Task: estimate the HSE03 result for tetragonal MgNi2In (P4/mmm) (remark: doubtful: it includes the strain energy of another functional's geometry).
Answer: E − E(Fm-3m) 17.96 meV atom⁻¹

Q: What does OFR2 give for Ru3Ir (Pmm2)?
A: The E_form is 0.0 eV per atom.

Task: estimate the HSE06 hybrid DFT result for chalcopyrite MgSiN2.
Answer: theoretical band gap 4.8 eV
Experimentally, MgSiN2 (Pna21) has a band gap of 5.6 eV (X-ray emission and absorption).

Q: What does PET-OMat-S (machine-learned potential) give for orthorhombic CaB2S4 (Cccm)?
A: The E_form is -0.9 eV per atom.

Q: What does optB88-vdW+U+SOC give for rhombohedral VFeF6 (R-3)?
A: The total magnetic moment per atom is 0.4 μB per atom.

Q: What does BLYP give for Hf3Zr (Cmmm)?
A: The E_form is 0.1 eV per atom.

Q: What does optB88-vdW give for orthorhombic CuZn2Si (Pmm2) (lattice fixed to that of CuZn2Al) (remark: doubtful)?
A: The avg. Fermi velocity vF is 8.532 10⁵ m/s.

Q: What does HSE06 hybrid DFT give for cubic RuNiMgGa (F-43m) (lattice fixed to that of RuNiZnGa)?
A: The theoretical band gap is 0.0 eV.